Relaxed structures from a DFT study of CCHCHC adsorbed on Ir(111) precovered with 3.9 N per nm²

They can include metastable forms and reference structures, such as a clean host or a free molecule. Learned potentials proposed many of the starting structures, and made any amorphous part.

A slab (C4H2Ir96N4), relaxed in rev-vdW-DF2 with the first 64 atoms held:
106
Lattice="10.9144 0 0 -5.4572 9.4522 0 0 0 27.5" pbc="T T F"
Ir 1.364 0.788 6
Ir 4.093 0.788 6
Ir 6.822 0.788 6
Ir 9.55 0.788 6
Ir 0 3.151 6
Ir 2.729 3.151 6
Ir 5.457 3.151 6
Ir 8.186 3.151 6
Ir -1.364 5.514 6
Ir 1.364 5.514 6
Ir 4.093 5.514 6
Ir 6.822 5.514 6
Ir -2.729 7.877 6
Ir 0 7.877 6
Ir 2.729 7.877 6
Ir 5.457 7.877 6
Ir 0 0 8.228
Ir 2.729 0 8.228
Ir 5.457 0 8.228
Ir 8.186 0 8.228
Ir -1.364 2.363 8.228
Ir 1.364 2.363 8.228
Ir 4.093 2.363 8.228
Ir 6.822 2.363 8.228
Ir -2.729 4.726 8.228
Ir 0 4.726 8.228
Ir 2.729 4.726 8.228
Ir 5.457 4.726 8.228
Ir -4.093 7.089 8.228
Ir -1.364 7.089 8.228
Ir 1.364 7.089 8.228
Ir 4.093 7.089 8.228
Ir 0 1.575 10.456
Ir 2.729 1.575 10.456
Ir 5.457 1.575 10.456
Ir 8.186 1.575 10.456
Ir -1.364 3.938 10.456
Ir 1.364 3.938 10.456
Ir 4.093 3.938 10.456
Ir 6.822 3.938 10.456
Ir -2.729 6.301 10.456
Ir 0 6.301 10.456
Ir 2.729 6.301 10.456
Ir 5.457 6.301 10.456
Ir -4.093 8.665 10.456
Ir -1.364 8.665 10.456
Ir 1.364 8.665 10.456
Ir 4.093 8.665 10.456
Ir 1.364 0.788 12.684
Ir 4.093 0.788 12.684
Ir 6.822 0.788 12.684
Ir 9.55 0.788 12.684
Ir 0 3.151 12.684
Ir 2.729 3.151 12.684
Ir 5.457 3.151 12.684
Ir 8.186 3.151 12.684
Ir -1.364 5.514 12.684
Ir 1.364 5.514 12.684
Ir 4.093 5.514 12.684
Ir 6.822 5.514 12.684
Ir -2.729 7.877 12.684
Ir 0 7.877 12.684
Ir 2.729 7.877 12.684
Ir 5.457 7.877 12.684
Ir 4.095 7.088 14.847
Ir -1.357 2.37 14.928
Ir 1.373 2.351 14.923
Ir 4.101 2.363 14.851
Ir 6.843 2.367 14.889
Ir -2.725 4.73 14.854
Ir 0.005 4.729 14.85
Ir 2.736 4.721 14.927
Ir 5.451 4.719 14.919
Ir -1.369 7.083 14.929
Ir 1.37 7.096 14.926
Ir 6.81 7.082 14.909
Ir -2.73 9.446 14.911
Ir 0 9.449 14.866
Ir 2.733 9.431 14.922
Ir 5.455 9.442 14.856
Ir 2.711 1.549 17.136
Ir 0.01 1.577 17.14
Ir 5.545 1.607 17.147
Ir 8.204 1.566 17.057
Ir 6.816 3.936 17.14
Ir 2.718 6.276 17.144
Ir 5.439 6.255 17.144
Ir -1.365 3.89 17.244
Ir 1.39 3.914 17.154
Ir 4.088 3.892 17.194
Ir -2.765 6.339 17.16
Ir 0.029 6.318 17.156
Ir -4.074 8.641 17.155
Ir -1.421 8.613 17.157
Ir 1.335 8.662 17.195
Ir 4.036 8.681 17.268
N 0.087 0.033 18.326
N 0.092 4.775 18.318
N 8.094 4.788 18.326
N 4.087 6.974 18.328
C 5.465 0.051 18.425
C 4.159 2.317 18.425
C 4.305 0.036 19.266
C 3.561 1.321 19.262
H 2.815 1.54 20.031
H -1.327 8.742 20.045

A slab (C4H2Ir96N4), relaxed in rev-vdW-DF2 with the first 64 atoms held:
106
Lattice="10.9144 0 0 -5.4572 9.4522 0 0 0 27.5" pbc="T T F"
Ir 1.364 0.788 6
Ir 4.093 0.788 6
Ir 6.822 0.788 6
Ir 9.55 0.788 6
Ir 0 3.151 6
Ir 2.729 3.151 6
Ir 5.457 3.151 6
Ir 8.186 3.151 6
Ir -1.364 5.514 6
Ir 1.364 5.514 6
Ir 4.093 5.514 6
Ir 6.822 5.514 6
Ir -2.729 7.877 6
Ir 0 7.877 6
Ir 2.729 7.877 6
Ir 5.457 7.877 6
Ir 0 0 8.228
Ir 2.729 0 8.228
Ir 5.457 0 8.228
Ir 8.186 0 8.228
Ir -1.364 2.363 8.228
Ir 1.364 2.363 8.228
Ir 4.093 2.363 8.228
Ir 6.822 2.363 8.228
Ir -2.729 4.726 8.228
Ir 0 4.726 8.228
Ir 2.729 4.726 8.228
Ir 5.457 4.726 8.228
Ir -4.093 7.089 8.228
Ir -1.364 7.089 8.228
Ir 1.364 7.089 8.228
Ir 4.093 7.089 8.228
Ir 0 1.575 10.456
Ir 2.729 1.575 10.456
Ir 5.457 1.575 10.456
Ir 8.186 1.575 10.456
Ir -1.364 3.938 10.456
Ir 1.364 3.938 10.456
Ir 4.093 3.938 10.456
Ir 6.822 3.938 10.456
Ir -2.729 6.301 10.456
Ir 0 6.301 10.456
Ir 2.729 6.301 10.456
Ir 5.457 6.301 10.456
Ir -4.093 8.665 10.456
Ir -1.364 8.665 10.456
Ir 1.364 8.665 10.456
Ir 4.093 8.665 10.456
Ir 1.364 0.788 12.684
Ir 4.093 0.788 12.684
Ir 6.822 0.788 12.684
Ir 9.55 0.788 12.684
Ir 0 3.151 12.684
Ir 2.729 3.151 12.684
Ir 5.457 3.151 12.684
Ir 8.186 3.151 12.684
Ir -1.364 5.514 12.684
Ir 1.364 5.514 12.684
Ir 4.093 5.514 12.684
Ir 6.822 5.514 12.684
Ir -2.729 7.877 12.684
Ir 0 7.877 12.684
Ir 2.729 7.877 12.684
Ir 5.457 7.877 12.684
Ir 9.555 2.353 14.849
Ir -2.723 9.451 14.844
Ir 0.01 0.002 14.926
Ir 5.454 0.002 14.855
Ir 1.363 2.354 14.919
Ir 4.095 2.352 14.917
Ir 6.833 2.363 14.928
Ir 0.014 4.732 14.884
Ir 2.732 4.726 14.863
Ir 5.445 4.739 14.895
Ir 8.175 4.728 14.861
Ir -4.082 7.091 14.925
Ir -1.371 7.098 14.939
Ir 1.369 7.088 14.927
Ir 4.098 7.086 14.857
Ir 2.73 9.438 14.893
Ir 2.707 1.574 17.144
Ir 8.197 1.55 17.122
Ir 1.356 3.907 17.142
Ir 6.772 3.931 17.14
Ir -1.336 3.954 17.115
Ir 0.01 6.285 17.063
Ir -4.095 8.656 17.149
Ir 1.383 8.664 17.137
Ir -0.031 1.591 17.205
Ir 5.492 1.62 17.178
Ir 4.129 3.875 17.161
Ir -2.722 6.251 17.206
Ir 2.696 6.314 17.245
Ir 5.5 6.311 17.158
Ir 4.102 8.684 17.153
Ir -1.357 8.594 17.259
N 2.652 0.047 18.329
N 5.549 0.053 18.323
N 2.739 4.603 18.31
N 4.189 7.13 18.32
C -1.389 2.427 18.452
C 8.217 4.663 18.457
C 8.976 2.797 19.731
C 8.275 3.995 19.733
H 9.026 2.134 20.599
H 7.722 4.359 20.602

A slab (C4H2Ir96N4), relaxed in rev-vdW-DF2 with the first 64 atoms held:
106
Lattice="10.9144 0 0 -5.4572 9.4522 0 0 0 27.5" pbc="T T F"
Ir 1.364 0.788 6
Ir 4.093 0.788 6
Ir 6.822 0.788 6
Ir 9.55 0.788 6
Ir 0 3.151 6
Ir 2.729 3.151 6
Ir 5.457 3.151 6
Ir 8.186 3.151 6
Ir -1.364 5.514 6
Ir 1.364 5.514 6
Ir 4.093 5.514 6
Ir 6.822 5.514 6
Ir -2.729 7.877 6
Ir 0 7.877 6
Ir 2.729 7.877 6
Ir 5.457 7.877 6
Ir 0 0 8.228
Ir 2.729 0 8.228
Ir 5.457 0 8.228
Ir 8.186 0 8.228
Ir -1.364 2.363 8.228
Ir 1.364 2.363 8.228
Ir 4.093 2.363 8.228
Ir 6.822 2.363 8.228
Ir -2.729 4.726 8.228
Ir 0 4.726 8.228
Ir 2.729 4.726 8.228
Ir 5.457 4.726 8.228
Ir -4.093 7.089 8.228
Ir -1.364 7.089 8.228
Ir 1.364 7.089 8.228
Ir 4.093 7.089 8.228
Ir 0 1.575 10.456
Ir 2.729 1.575 10.456
Ir 5.457 1.575 10.456
Ir 8.186 1.575 10.456
Ir -1.364 3.938 10.456
Ir 1.364 3.938 10.456
Ir 4.093 3.938 10.456
Ir 6.822 3.938 10.456
Ir -2.729 6.301 10.456
Ir 0 6.301 10.456
Ir 2.729 6.301 10.456
Ir 5.457 6.301 10.456
Ir -4.093 8.665 10.456
Ir -1.364 8.665 10.456
Ir 1.364 8.665 10.456
Ir 4.093 8.665 10.456
Ir 1.364 0.788 12.684
Ir 4.093 0.788 12.684
Ir 6.822 0.788 12.684
Ir 9.55 0.788 12.684
Ir 0 3.151 12.684
Ir 2.729 3.151 12.684
Ir 5.457 3.151 12.684
Ir 8.186 3.151 12.684
Ir -1.364 5.514 12.684
Ir 1.364 5.514 12.684
Ir 4.093 5.514 12.684
Ir 6.822 5.514 12.684
Ir -2.729 7.877 12.684
Ir 0 7.877 12.684
Ir 2.729 7.877 12.684
Ir 5.457 7.877 12.684
Ir 0.002 0.001 14.845
Ir 8.194 0.004 14.888
Ir -1.365 2.364 14.911
Ir 1.368 2.358 14.923
Ir 4.101 2.353 14.87
Ir 6.824 2.372 14.854
Ir -2.724 4.729 14.879
Ir -0.001 4.724 14.914
Ir 2.739 4.714 14.864
Ir 5.483 4.727 14.893
Ir -1.372 7.083 14.86
Ir 1.369 7.075 14.897
Ir 4.103 7.084 14.919
Ir 6.817 7.084 14.949
Ir -0.001 9.442 14.914
Ir -2.748 9.451 14.918
Ir 8.187 1.531 17.126
Ir 0.023 6.334 17.132
Ir 1.402 8.64 17.061
Ir -4.106 8.675 17.134
Ir 5.437 1.517 17.154
Ir -0.024 1.619 17.155
Ir 2.765 1.596 17.202
Ir -1.317 3.928 17.185
Ir 4.144 3.908 17.159
Ir 6.82 3.923 17.216
Ir 1.297 3.977 17.18
Ir -2.782 6.336 17.234
Ir 2.664 6.335 17.177
Ir 5.423 6.263 17.193
Ir -1.39 8.746 17.156
Ir 4.045 8.658 17.162
N 10.882 0.015 18.277
N 6.827 2.223 18.309
N -2.633 4.673 18.35
N -1.28 7.173 18.293
C 2.788 3.169 18.442
C 4.095 5.45 18.451
C 2.192 4.164 19.28
C 2.934 5.455 19.285
H 1.458 3.943 20.059
H 2.75 6.197 20.066

A slab (C4H2Ir96N4), relaxed in rev-vdW-DF2 with the first 64 atoms held:
106
Lattice="10.9144 0 0 -5.4572 9.4522 0 0 0 27.5" pbc="T T F"
Ir 1.364 0.788 6
Ir 4.093 0.788 6
Ir 6.822 0.788 6
Ir 9.55 0.788 6
Ir 0 3.151 6
Ir 2.729 3.151 6
Ir 5.457 3.151 6
Ir 8.186 3.151 6
Ir -1.364 5.514 6
Ir 1.364 5.514 6
Ir 4.093 5.514 6
Ir 6.822 5.514 6
Ir -2.729 7.877 6
Ir 0 7.877 6
Ir 2.729 7.877 6
Ir 5.457 7.877 6
Ir 0 0 8.228
Ir 2.729 0 8.228
Ir 5.457 0 8.228
Ir 8.186 0 8.228
Ir -1.364 2.363 8.228
Ir 1.364 2.363 8.228
Ir 4.093 2.363 8.228
Ir 6.822 2.363 8.228
Ir -2.729 4.726 8.228
Ir 0 4.726 8.228
Ir 2.729 4.726 8.228
Ir 5.457 4.726 8.228
Ir -4.093 7.089 8.228
Ir -1.364 7.089 8.228
Ir 1.364 7.089 8.228
Ir 4.093 7.089 8.228
Ir 0 1.575 10.456
Ir 2.729 1.575 10.456
Ir 5.457 1.575 10.456
Ir 8.186 1.575 10.456
Ir -1.364 3.938 10.456
Ir 1.364 3.938 10.456
Ir 4.093 3.938 10.456
Ir 6.822 3.938 10.456
Ir -2.729 6.301 10.456
Ir 0 6.301 10.456
Ir 2.729 6.301 10.456
Ir 5.457 6.301 10.456
Ir -4.093 8.665 10.456
Ir -1.364 8.665 10.456
Ir 1.364 8.665 10.456
Ir 4.093 8.665 10.456
Ir 1.364 0.788 12.684
Ir 4.093 0.788 12.684
Ir 6.822 0.788 12.684
Ir 9.55 0.788 12.684
Ir 0 3.151 12.684
Ir 2.729 3.151 12.684
Ir 5.457 3.151 12.684
Ir 8.186 3.151 12.684
Ir -1.364 5.514 12.684
Ir 1.364 5.514 12.684
Ir 4.093 5.514 12.684
Ir 6.822 5.514 12.684
Ir -2.729 7.877 12.684
Ir 0 7.877 12.684
Ir 2.729 7.877 12.684
Ir 5.457 7.877 12.684
Ir 6.816 2.364 14.847
Ir -5.455 9.449 14.836
Ir 4.103 2.348 14.871
Ir 1.374 2.351 14.914
Ir 9.545 2.356 14.894
Ir -2.715 4.726 14.925
Ir 2.729 4.731 14.869
Ir 5.478 4.721 14.868
Ir 0.01 4.75 14.905
Ir -4.095 7.097 14.924
Ir -1.359 7.091 14.868
Ir 1.363 7.089 14.863
Ir 4.108 7.087 14.93
Ir -2.736 9.45 14.918
Ir 0 9.439 14.921
Ir 2.731 9.45 14.911
Ir 5.446 1.539 17.149
Ir 8.202 1.566 17.135
Ir -1.3 3.929 17.065
Ir 4.059 3.958 17.117
Ir -4.096 8.67 17.139
Ir 1.396 8.663 17.145
Ir 4.092 8.677 17.144
Ir -0.019 1.619 17.172
Ir 2.793 1.605 17.226
Ir 1.334 3.874 17.172
Ir 6.849 3.96 17.156
Ir 5.469 6.225 17.238
Ir -2.799 6.278 17.16
Ir 0.016 6.252 17.24
Ir 2.778 6.321 17.22
Ir -1.408 8.735 17.166
N -0.006 0.023 18.288
N 6.828 2.357 18.268
N -1.474 7.145 18.274
N 1.389 7.172 18.36
C 2.776 3.186 18.497
C 4.145 5.4 18.529
C 2.941 3.786 19.801
C 3.668 4.96 19.82
H 2.448 3.38 20.688
H 3.793 5.568 20.719

A slab (C4H2Ir96N4), relaxed in rev-vdW-DF2 with the first 64 atoms held:
106
Lattice="10.9144 0 0 -5.4572 9.4522 0 0 0 27.5" pbc="T T F"
Ir 1.364 0.788 6
Ir 4.093 0.788 6
Ir 6.822 0.788 6
Ir 9.55 0.788 6
Ir 0 3.151 6
Ir 2.729 3.151 6
Ir 5.457 3.151 6
Ir 8.186 3.151 6
Ir -1.364 5.514 6
Ir 1.364 5.514 6
Ir 4.093 5.514 6
Ir 6.822 5.514 6
Ir -2.729 7.877 6
Ir 0 7.877 6
Ir 2.729 7.877 6
Ir 5.457 7.877 6
Ir 0 0 8.228
Ir 2.729 0 8.228
Ir 5.457 0 8.228
Ir 8.186 0 8.228
Ir -1.364 2.363 8.228
Ir 1.364 2.363 8.228
Ir 4.093 2.363 8.228
Ir 6.822 2.363 8.228
Ir -2.729 4.726 8.228
Ir 0 4.726 8.228
Ir 2.729 4.726 8.228
Ir 5.457 4.726 8.228
Ir -4.093 7.089 8.228
Ir -1.364 7.089 8.228
Ir 1.364 7.089 8.228
Ir 4.093 7.089 8.228
Ir 0 1.575 10.456
Ir 2.729 1.575 10.456
Ir 5.457 1.575 10.456
Ir 8.186 1.575 10.456
Ir -1.364 3.938 10.456
Ir 1.364 3.938 10.456
Ir 4.093 3.938 10.456
Ir 6.822 3.938 10.456
Ir -2.729 6.301 10.456
Ir 0 6.301 10.456
Ir 2.729 6.301 10.456
Ir 5.457 6.301 10.456
Ir -4.093 8.665 10.456
Ir -1.364 8.665 10.456
Ir 1.364 8.665 10.456
Ir 4.093 8.665 10.456
Ir 1.364 0.788 12.684
Ir 4.093 0.788 12.684
Ir 6.822 0.788 12.684
Ir 9.55 0.788 12.684
Ir 0 3.151 12.684
Ir 2.729 3.151 12.684
Ir 5.457 3.151 12.684
Ir 8.186 3.151 12.684
Ir -1.364 5.514 12.684
Ir 1.364 5.514 12.684
Ir 4.093 5.514 12.684
Ir 6.822 5.514 12.684
Ir -2.729 7.877 12.684
Ir 0 7.877 12.684
Ir 2.729 7.877 12.684
Ir 5.457 7.877 12.684
Ir 2.726 0.003 14.918
Ir 4.096 2.339 14.877
Ir -1.363 2.367 14.903
Ir 1.365 2.354 14.896
Ir 6.823 2.362 14.905
Ir -2.728 4.733 14.855
Ir 0.002 4.738 14.897
Ir 2.728 4.728 14.884
Ir 5.478 4.734 14.875
Ir -1.36 7.092 14.922
Ir 1.361 7.088 14.86
Ir 4.098 7.092 14.915
Ir 6.813 7.084 14.928
Ir -5.453 9.448 14.851
Ir -0.006 9.443 14.862
Ir 2.719 9.433 14.919
Ir 8.185 1.564 17.048
Ir 5.48 1.622 17.144
Ir 4.098 3.934 17.135
Ir 6.812 3.899 17.143
Ir 0.018 6.267 17.145
Ir 4.091 8.672 17.143
Ir -0.015 1.608 17.169
Ir 2.735 1.623 17.207
Ir -1.305 3.921 17.154
Ir 1.335 3.877 17.16
Ir 2.763 6.319 17.212
Ir 5.422 6.26 17.218
Ir -2.728 6.35 17.153
Ir -4.057 8.64 17.168
Ir -1.432 8.675 17.164
Ir 1.399 8.685 17.238
N -0.001 0.009 18.285
N 5.351 0.073 18.302
N -2.72 4.72 18.253
N 1.29 7.017 18.357
C 2.773 3.182 18.493
C 4.143 5.404 18.526
C 2.907 3.803 19.789
C 3.637 4.979 19.809
H 2.387 3.416 20.669
H 3.734 5.6 20.703
